First-principles data

According to r2SCAN+rVV10, the neutral V_Si defect in Ag₂BeSiTe₄ [No. 82] (Si-rich limit) has a unrelaxed formation energy of 2.91 eV.

At the r2SCAN+U level, MnSO4·H2O [C2/c] shows a rms displacement at 298 K (Mn, a) of 0.102 Å, a rms displacement at 298 K (Mn, b) of 0.105 Å, a rms displacement at 298 K (Mn, c) of 0.100 Å, a rms displacement at 298 K (H, a) of 0.181 Å, a rms displacement at 298 K (H, b) of 0.181 Å and a rms displacement at 298 K (H, c) of 0.181 Å.

According to r2SCAN+rVV10, the 197Au Mössbauer spectrum of RhPtAu2Bi6 [P21/c] has a quadrupole splitting (Au) of 0.80 mm/s, a field gradient Vzz (Au) of 6.79 ×10²¹ V/m² and a field gradient's asymmetry (Au) of 0.84.

According to r2SCAN with HSE06 band edges, the Ni_Hf defect in Hf₂(CN₂)N₂ [No. 164] (μ_i fixed by the host's decomposition phases) has a formation energy with Fermi level in mid gap of 2.74 eV.

At the r²SCAN level, Cs₄RuO₅ [No. 5] shows an electron mass (at 9° from [10−1]) of 14 m_e and an electron mass (at 17° from [101]) of 45 m_e.

At the r²SCAN level, V₄FeIr₅ [No. 123] shows a field gradient Vzz (Fe) of -0.58 ×10²¹ V/m².

At the r²SCAN level, bütschliite K₂Ca(CO₃)₂ (temp. 300 K) shows a median free path (heat carriers) of 7.1 nm and a median lifetime (heat carriers) of 2.8 ps.

According to r²SCAN, CeYCu2O2S2 [P4mm] has a cohesive energy of 5.66 eV/atom and a density of 5.95 g/cm³.